DFT results

orthorhombic Sr<sub>3</sub>Ca<sub>2</sub>Cu (space group Immm) | DFT-r2SCAN | elastic tensor component C<sub>44</sub> 11.4 GPa | elastic tensor component C<sub>55</sub> 4.2 GPa | elastic tensor component C<sub>66</sub> 10.7 GPa
monoclinic BaSr<sub>6</sub>Ca (space group C2/m) | DFT-r2SCAN | mean Bader basin volume V<sub>Bader</sub> of Ba 53.3 Å3 | mean Bader basin volume V<sub>Bader</sub> of Sr 53.2 Å3 | mean Bader basin volume V<sub>Bader</sub> of Ca 75.2 Å3